DFT results

| compound | symmetry | case | method | remark | result |
|---|---|---|---|---|---|
| akimotoite (MgSiO3) | R-3 | -3% biaxial strain in the (11-20) plane | PET-OMAD-S+D3(BJ) (machine-learned potential) | - | ΔE vs. the undeformed cell 21.89 meV per atom; mean biaxial stress (tension positive) -14.14 GPa |
| SnGeO2 | Pc | (010)-plane biaxial strain: +0.5% | HSE | - | strong-absorption onset (α = 10 μm⁻¹) 3.654 eV; reflectance at 589 nm 18.57 %; real part of the complex refractive index at 589 nm 2.514; extinction coefficient at 589 nm 0.000; real part of the complex refractive index at 193 nm 1.758; extinction coefficient at 193 nm 1.291 |
| SrCaF4 | Cmcm | - | WC | - | calculated bandgap 5.57 eV |
| Ta4Pd3Au | Pm | - | MACE-MPA-0 (machine-learned potential) | - | average volume per atom 16.9 Å³ per atom |
| Mn2Fe3Co5 | P4/mmm | at 12 GPa | MACE-MPA-0 (machine-learned potential) | - | average volume per atom 10.4 Å³ per atom |
| Ti2NbNi3Cu3Al3 | Imm2 | at 5 GPa | HSE | - | DOS within ~0.4 eV of EF 0.217 states/eV per atom |
| PtNiSi2 | Pm | (001)-plane biaxial strain: -0.8% | r²SCAN | - | average volume per atom 13.4 Å³ per atom |
| Hf2VS6 | R-3 | (0001)-plane biaxial strain: +1.5% | PBEsol+DMFT | - | max. long-lived d moment (PM state) 1.101 Bohr magnetons; maximum equal-time d-shell moment 1.918 Bohr magnetons; quasiparticle mass enhancement 1/Z 2.029 |
| TlAsP2S6 | P2_1 | in the TlSbP2S6 lattice | GGA-PBEsol | - | effective mass of electrons 0.46 mₑ |
| LiSmAu2P2 | P-3m1 | - | PET-OMat-S (machine-learned potential) | - | single-crystal elastic constant C44 6.92 GPa; Poisson's ratio from the Hill-averaged bulk and shear moduli 0.357 |
| Pb3SeTe2 | P-3m1 | - | DD-r2SCANH | - | calculated bandgap 1.02 eV |
| carbon bisulfide | P4_2/mnm | (001)-plane biaxial strain: +2.25%, cell clamped out of plane | PET-OMAD-S+D3(BJ) (machine-learned potential) | doubtful: it relaxed to a cell whose proportions differ from the given one's by over 8% | ΔE vs. the undeformed cell 1.493 meV per atom; mean biaxial stress (tension positive) 0.342 GPa |
| hafnium zirconate | P2_1/c | - | revTPSS | - | calculated bandgap 3.82 eV |
| wolframite-type MgWO4 | P2/c | +0.5% biaxial strain in the (001) plane | BLYP | - | effective mass of electrons 2.09 mₑ |
| Pd3Al2Sn3 | R-3m | - | PET-OMAD-S (machine-learned potential) | - | heat of formation -0.28 eV/atom |
| CaTa7O9 | P4/mmm | - | MACE-MPA-0 (machine-learned potential) | - | heat of formation -2.32 eV/atom |
| AuPd2InSn4 | P-3m1 | on the lattice of AuCu2InSn4 | GGA-PBEsol | - | DOS within ~0.2 eV of EF 0.374 states/eV per atom |
| In3Al2BP6 | P3m1 | at a pressure of 4.5 GPa | r2SCAN0 | - | calculated bandgap 1.44 eV |
| MgYAu2 | P6_3/mmc | - | r²SCAN | - | DOS within ~0.2 eV of EF 0.603 states/eV per atom |
| AlBNP | C2/m | at a pressure of 15 GPa | vdW-DF2 | - | harmonic mean of the directional hole effective masses 0.672 mₑ |
| Al2V3Mo2 | C2/m | in the Hf2V3Mo2 lattice | vdW-DF2 | - | DOS within ~0.2 eV of EF 0.840 states/eV per atom |
| Mg2LaTaO6 | R-3 | ε_[11-20] = +3%, uniaxial | PET-MAD-S 1.6 (machine-learned potential) | - | average volume per atom 13.0 Å³ per atom |
| NbMoSnC | P-3m1 | - | r²SCAN | - | DOS within ~0.2 eV of EF 0.546 states/eV per atom |
| Ge2Cu3ZnO6 | P4mm | on the lattice of Ge2Sn3ZnO6 | rev-vdW-DF2 | - | calculated bandgap 0.00 eV |
| Hf3GeO8 | Cmmm | - | DD-r2SCANH | - | calculated lowest direct bandgap 3.387 eV |
| Rb2GeClBr5 | I4mm | +1.6% biaxial strain in the (001) plane | r²SCAN | - | effective mass of electrons 0.41 mₑ |
| Pd2PtC2 | C2 | (010)-plane biaxial strain: -3% | HSE | - | calculated bandgap 0.00 eV |
| Cr2Mn | C2/m | (010)-plane biaxial strain: -3% | r²SCAN | - | unit-cell edge length a 8.570 angstrom; unit cell dimension b 2.866 angstrom; c 5.448 angstrom; volumetric mass density 8.320 g/cm³; average nearest-neighbor distance ⟨dNN⟩ 2.374 angstrom; shortest Cr–X distance (X in the first shell) 2.374 angstrom |
| MgSc2Ir | P4/mmm | - | PET-OMAD-S (machine-learned potential) | - | average volume per atom 19.7 Å³ per atom |
| Cd2SSe | Cccm | - | GGA-PBEsol | doubtful: it relaxed to a cell whose proportions differ from the given one's by over 8% | average volume per atom 21.1 Å³ per atom |
| HfSnPt2Se8 | C2/m | - | DFT-LDA | doubtful: it includes the strain energy of another functional's geometry | heat of formation -0.57 eV/atom |
| antiperovskite tetracobalt nitride | - | ε_[001] = -2%, uniaxial | GGA-PBEsol | - | magnetic moment per atom 1.22 μB per atom |